AuPtYCa (Amm2) by r²SCAN → g(EF) 0.65 per eV per atom
ordered Pt3Ga0.5Al0.5 (P4/mmm) by r²SCAN → reflectivity at 450 nm 68 %, reflectivity at 550 nm 62 %, reflectivity at 633 nm 60 %, reflectivity at 650 nm 60 %
Ir9RhW2 (P4/mmm) by r²SCAN → computed band-gap energy (incl. SOC) 0.00 eV
AuBa6O2 (C2/c) by r2SCAN+rVV10 → mean Ba Bader volume 49.7 Å^3, mean Au Bader volume 56.1 Å^3, mean O Bader volume 20.2 Å^3
Pb2O3 (Pnma) by r2SCAN shifted to the HSE06 gap → n(0) 2.75, electronic dielectric constant 7.59, n(589 nm) 2.85, long-wavelength birefringence 0.045, birefringence at 589 nm 0.837, direct optical absorption onset E_onset at 1 μm⁻¹ 1.32 eV
K2CaCdBi2 (Ibam) by r2SCAN+rVV10 shifted to the HSE06 gap → na(589 nm) 4.08, refractive index nb at 589 nm 3.72, c-axis refractive index at 589 nm 4.19
Li4Ga3Si3O12Cl (P-43n) by r²SCAN → formation energy from the elements -2.5 eV atom⁻¹
SnScCuTe3 (Cmcm) by HSE → computed smallest direct band-gap energy Eg,dir 1.16 eV, computed band-gap energy (incl. SOC) 0.38 eV, computed minimum direct band gap with spin-orbit coupling 0.98 eV
Ru4Bi3YO14 (R-3m) by r²SCAN → elastic stiffness constant C11 306 GPa, elastic stiffness constant C12 138 GPa, elastic stiffness constant C13 127 GPa, elastic stiffness constant C33 328 GPa, elastic stiffness constant C44 91.5 GPa, elastic stiffness constant C14 3.6 GPa
ZnMn3F8 (C222) by r2SCAN+U → net spin moment 0.4 μB per atom
Na6InBr8 (Fm-3m) by r2SCAN+rVV10 → formation energy from the elements -1.6 eV atom⁻¹
Cu2TmTbO2Se2 (P4mm) by r2SCAN shifted to the HSE06 gap → refractive index at 589 nm (E ⊥ c) 2.82, c-axis refractive index at 589 nm 2.68
Hf2ZnGe (P21/m) by r²SCAN → real part of the dielectric function at 633 nm 5.8, Im(ε) at 633 nm 14
Ni14AlSb (P4/mmm) by r²SCAN → plasma frequency 3.63 eV, root-mean-square Fermi velocity 2.24 ×10⁵ m/s, resistivity–mean free path product (ρλ) 11.3 ×10⁻¹⁶ Ω m², minimum plasma energy ħω_p 3.40 eV, ωp,max 3.74 eV, ρ × λ (best axis) 10.9 ×10⁻¹⁶ Ω m²
Au7Mg (Fm-3m) by r²SCAN → elastic stiffness constant C11 155 GPa, elastic stiffness constant C12 132 GPa, elastic stiffness constant C44 25.7 GPa
CrRb2As2 (Ibam) by r2SCAN+rVV10 → saturation magnetisation μ_0M_s 0.15 T, spin polarization at EF 100 %